At the LDA level, Mo2S2SeTe (space group P3m1, trigonal) ((0001) in-plane biaxial strain of -2.4%) shows a CBM effective mass of 0.44 m₀.